Calculated properties

amorphous indium gallium zinc oxide with an atomic ratio of In:Ga:Zn = 2:1:3, O atom (neighbours Ga at 1.99 Å (which has 5 O), Zn at 2.03 Å (4 O), Zn at 2.03 Å (4 O), In at 2.22 Å (5 O); 2.44 Å from the defect) at an O vacancy holding one H (charge +1; as H on metal; the missing O was bonded to 3 In and 1 Zn; nearest metals In at 2.0 Å, In at 2.1 Å, Zn at 2.5 Å, In at 2.6 Å and Zn at 3.2 Å)
functional: HSE06 on r2SCAN geometries
remark: such values missed their lab check; a learned potential made the glass; the sign means little, as η is near 1
quadrupole coupling C_Q of ¹⁷O: 1.69 MHz
field-gradient asymmetry η: 0.92